Computed values

crystal; symmetry; system; theory; remark; lattice thermal conductivity at 300 K (1e17 defects/cm³) [W/(m K)]; lattice thermal conductivity at 300 K (1e18 defects/cm³) [W/(m K)]; lattice thermal conductivity at 300 K (1e19 defects/cm³) [W/(m K)]; lattice thermal conductivity at 300 K (1e20 defects/cm³) [W/(m K)]
3C-silicon carbide; F4̄3m, cubic; Te(C) center, +2 charge state, excluding phonon scattering by free carriers; PBEsol (partly with r2SCAN force constants) + T-matrix and Boltzmann transport; "the same calculation in r2SCAN missed its lab check on dopants that give free carriers; the defect's scattering is probably a little low; may not be converged in the phonon mesh"; 477; 445; 343; 163